Simulation summary

compound  case  method  remark  Sr 3d XPS chemical shift vs. Sr on the Hf site (q = -2) [eV]  initial-state term of ΔEB(Sr 3d) (reference: Sr on the Hf site, defect charge -2) [eV]  final-state relaxation contribution to the Sr 3d BE shift (reference: Sr on the Hf sublattice at charge -2) [eV]
baddeleyite-type HfO₂  Sr-on-Hf substitution paired with an Al-on-Hf substitution, charge -3, atom: Sr with 7 O at 2.29 to 2.56 Å, part of the defect  r2SCAN ΔSCF  such values missed their lab check, which had only other elements  0.15  0.13  0.02